Computed values

At the r²SCAN+rVV10 level, Al0.67Sc0.33N (wurtzite), La content 16.7% of cation sites ((0001) film, equibiaxial strain -3%, one SQS realization, cell contents Al24Sc16La8N48) (remark: the same calculation in HSE06 missed its lab check) shows a calculated band gap (counting any defect levels) of 2.5 eV.

At the DFT (PBEsol) level, the polar Pca2₁ phase of HfO2 with 3.12 cat.% Ba and compensating vacancies on 1.56% of O sites ((001) film, equibiaxial strain -3%, one SQS realization, cell contents Hf31BaO63) (remark: not checked against measurements) shows a calculated band gap (counting any defect levels) of 4.0 eV.

According to HSE06 on r²SCAN+rVV10 geometries, non-polar orthorhombic (Pbcn) HfO2 with Ce on 6.25% of the cation sites (clamped to the polar phase's (001) plane at -3% biaxial strain, in its own lowest orientation, one quasi-random Hf30Ce2O64 cell) (remark: not checked against measurements) has a calculated band gap (counting any defect levels) of 4.3 eV.

At the HSE06 on r²SCAN+rVV10 geometries level, hexagonal wurtzite AlN (-3% biaxially strained (0001) film, concerted polarization flip through the flat-layered hexagonal structure) shows a calculated band gap (at the transition state) of 5.2 eV.

According to DFT (r2SCAN), wurtzite-type AlN with calcium substituted on 25% and zirconium on 25% of the cation sites (zero stress, one Al24Ca12Zr12N48 special quasirandom structure (SQS)) (remark: the same calculation in HSE06 missed its lab check) has a calculated band gap (counting any defect levels) of 1.8 eV.

According to HSE06 on r²SCAN+rVV10 geometries, polar orthorhombic (Pca21) ZrO2 with La on 6.25% of the cation sites, Si on 3.12% of the cation sites and compensating vacancies on 1.56% of the O sites (stress-free, one quasi-random Zr29La2SiO63 cell, uniform polarization reversal through the tetragonal structure) has a calculated band gap (at the transition state) of 5.2 eV.

According to r²SCAN+rVV10, layered hexagonal phase of Al0.67Sc0.33N with a gallium cation fraction of 8.33%, constrained to stay flat (in-plane cell vectors of the wurtzite phase's (0001) plane scaled by +2% biaxial strain, one special quasi-random Al28Sc16Ga4N48 cell) (remark: the same calculation in HSE06 missed its lab check) has a calculated band gap (counting any defect levels) of 1.9 eV.

At the DFT (r2SCAN) level, zinc blende GaN doped with 2.08% B on the cation sites (zero stress, one Ga47BN48 special quasirandom structure (SQS)) (remark: the same calculation in HSE06 missed its lab check) shows a calculated band gap (counting any defect levels) of 2.2 eV.

According to HSE06 on r²SCAN+rVV10 geometries, AlN (wurtzite), Dy content 33.3% of cation sites (zero external stress, single Al32Dy16N48 SQS cell, concerted ferroelectric switching via layered hexagonal geometry) (remark: 4f levels left out) has a calculated band gap (at the transition state) of 2.4 eV.

At the HSE06 on r²SCAN+rVV10 geometries level, wurtzite Al0.67Sc0.33N co-doped with Ca on 8.33% of cation sites and O on 8.33% of anion sites (zero external stress, single Al28Sc16Ca4N44O4 SQS cell, concerted ferroelectric switching via layered hexagonal geometry) shows a calculated band gap (at the transition state) of 2.7 eV.

According to hybrid DFT (HSE06), zirconium-doped tetragonal-phase HfO2 (P42/nmc), doping level 25% of cation sites (zero stress, one Hf24Zr8O64 special quasirandom structure (SQS)) has a calculated band gap (counting any defect levels) of 6.1 eV.

According to HSE06 on r²SCAN+rVV10 geometries, Hf0.25Zr0.75O2, polar orthorhombic Pca21 structure, O sublattice 4.69% vacant with no charge compensation (zero stress, one Zr24Hf8O61 SQS supercell, coherent switching, oxygen moving across the cation planes, Pbcm pathway) has a calculated band gap (at the transition state) of 2.5 eV.

According to HSE06 on r²SCAN+rVV10 geometries, Pca2₁ HfO2 ((101) film, biaxial strain ε = +2%, uniform switching, spacer layer becoming polar and polar layer becoming spacer) (remark: another path to the same state is lower) has a calculated band gap (at the transition state) of 6.7 eV.

According to DFT (LDA), vacancy-compensated In-doped HfO2 (monoclinic, P21/c) with 6.25% In on cation sites and 1.56% vacancies on O sites (film constrained in plane to the (111) net of the polar phase, biaxially strained by +2%, own lowest-energy orientation, alloy modeled by one Hf30In2O63 SQS) (remark: not checked against measurements) has a calculated band gap (counting any defect levels) of 3.2 eV.

According to HSE06 on r²SCAN+rVV10 geometries, wurtzite-type AlN with lithium substituted on 4.17% and titanium on 8.33% of the cation sites (zero external stress, single Al42Ti4Li2N48 SQS cell, concerted ferroelectric switching via layered hexagonal geometry) has a calculated band gap (at the transition state) of 2.7 eV.

According to DFT (LDA), perovskite SrTiO3:La,Sc (4 La_Sr + 4 Sc_Ti per 8 f.u.) (SQS, no configurational averaging, zero stress, space group: P1) (remark: not checked against measurements) has a calculated band gap of 2.4 eV.

At the HSE06 on r²SCAN+rVV10 geometries level, Pca2₁ ZrO2 ((111) epitaxial film, in-plane biaxial strain 0%) (remark: not checked against measurements) shows a calculated band gap of 5.5 eV.

According to hybrid DFT (HSE06), wurtzite AlN with Zn on 12.5% of the cation sites and Mo on 4.17% of the cation sites (stress-free, one quasi-random Al40Zn6Mo2N48 cell) (remark: this method missed its lab check) has a calculated band gap (counting any defect levels) of 1.6 eV.

At the HSE06 on r²SCAN+rVV10 geometries level, wurtzite GaN with Gd on 16.7% of the cation sites ((0001) film at +2% biaxial strain, one quasi-random Ga40Gd8N48 cell) (remark: this method missed its lab check; 4f levels left out) shows a calculated band gap (counting any defect levels) of 2.8 eV.

According to HSE06 on r²SCAN+rVV10 geometries, AlN, layered hexagonal, buckling suppressed by constraint, cation-site dopants Mg (16.7%) and Ta (8.33%) (in-plane cell vectors of the wurtzite phase's (0001) plane scaled by -2% biaxial strain, one special quasi-random Al36Mg8Ta4N48 cell) (remark: this method missed its lab check) has a calculated band gap (counting any defect levels) of 1.5 eV.

According to DFT (LDA), a monolayer of NbOBr2 isostructural with NbOI2 (at +4% strain along the metal-oxygen chain axis with the other axis held, relaxed from a polar start) (remark: not checked against measurements) has a calculated band gap of 1.0 eV.

According to DFT (r2SCAN), orthorhombic antipolar HfO2 (space group No. 61, Pbca) containing strontium on 3.12% of its cation sites and charge-balancing oxygen vacancies on 1.56% of its O sites (film constrained in plane to the (001) net of the polar phase, biaxially strained by +3%, own lowest-energy orientation, alloy modeled by one Hf31SrO63 SQS) (remark: not checked against measurements) has a calculated band gap (counting any defect levels) of 4.6 eV.

At the HSE06 on r²SCAN+rVV10 geometries level, monoclinic (P21/c) ZrO2 with Ge on 6.25% of the cation sites, with the dopants filling adjacent cation planes in turn, normal to the polar phase's b axis (stress-free, Zr30Ge2O64 cell) (remark: not checked against measurements) shows a calculated band gap (counting any defect levels) of 5.2 eV.

According to HSE06 on r²SCAN+rVV10 geometries, wurtzite GaN with zirconium substituted on 6.25% of cation sites and a compensating cation-vacancy concentration of 2.08% of cation sites (zero stress, one Ga44Zr3N48 special quasirandom structure (SQS)) (remark: this method missed its lab check) has a calculated band gap (counting any defect levels) of 2.3 eV.

According to DFT (LDA), polar orthorhombic (Pca21) ZrO2 with Sr on 3.12% of the cation sites and compensating vacancies on 1.56% of the O sites ((001) film at -2% biaxial strain, one quasi-random Zr31SrO63 cell) (remark: not checked against measurements) has a calculated band gap (counting any defect levels) of 3.6 eV.

At the HSE06 on r²SCAN+rVV10 geometries level, tetragonal (P42/nmc) Hf0.5Zr0.5O2 with Sc on 6.25% of the cation sites and compensating vacancies on 1.56% of the O sites (clamped to the polar phase's (111) plane at -1% biaxial strain, in its own lowest orientation, one quasi-random Hf15Zr15Sc2O63 cell) (remark: not checked against measurements) shows a calculated band gap (counting any defect levels) of 5.7 eV.

At the HSE06 on r²SCAN+rVV10 geometries level, Al- and Ta-codoped o-ZrO2 (Pca2₁), Al at 6.25% and Ta at 6.25% of the cation sublattice ((001) film, equibiaxial strain -2%, one SQS realization, cell contents Zr28Al2Ta2O64) (remark: not checked against measurements) shows a calculated band gap (counting any defect levels) of 5.2 eV.

According to DFT (PBEsol), antipolar orthorhombic (Pbca) ZrO2 with Y on 6.25% of the cation sites, Ce on 3.12% of the cation sites and compensating vacancies on 1.56% of the O sites (stress-free, one quasi-random Zr29Y2CeO63 cell) (remark: not checked against measurements) has a calculated band gap (counting any defect levels) of 2.1 eV.

At the DFT (r2SCAN) level, antipolar orthorhombic (Pbca) Hf0.5Zr0.5O2 with Gd on 6.25% of the cation sites and compensating vacancies on 1.56% of the O sites (clamped to the polar phase's (111) plane at -1% biaxial strain, in its own lowest orientation, one quasi-random Hf15Zr15Gd2O63 cell) (remark: not checked against measurements; 4f levels left out) shows a calculated band gap (counting any defect levels) of 4.0 eV.

According to DFT (PBEsol), Pca2₁ ZrO2 with 12.5% Ce on the cation sites ((111) film, equibiaxial strain +2%, one SQS realization, cell contents Zr28Ce4O64) (remark: not checked against measurements) has a calculated band gap (counting any defect levels) of 2.0 eV.

According to HSE06 on r²SCAN+rVV10 geometries, (Gd,Ga):ZrO2, tetragonal P42/nmc, 6.25% Gd plus 6.25% Ga cation-site substitution with compensating vacancies on 3.12% of O sites (zero stress, one Zr28Gd2Ga2O62 special quasirandom structure (SQS)) (remark: not checked against measurements; 4f levels left out) has a calculated band gap (counting any defect levels) of 5.5 eV.

At the DFT (LDA) level, P42/nmc-phase Hf0.5Zr0.5O2 whose cation sites are 6.25% Pb and whose O sites are 3.12% vacant, the vacancies compensating the dopant (zero stress, one Hf15Zr15Pb2O62 special quasirandom structure (SQS)) (remark: not checked against measurements; the tetragonal cell is distorted, and is tetragonal only on average) shows a calculated band gap (counting any defect levels) of 3.2 eV.